DFT results

BiTl<sub>2</sub>Ag<sub>3</sub>O<sub>6</sub> (space group C2/m)
functional: r²SCAN
remark: doubtful: the cell and its end members may not have kept one structure
mixing enthalpy with respect to R-3m AgTlO<sub>2</sub> and R-3m AgBiO<sub>2</sub>: -25.40 meV atom⁻¹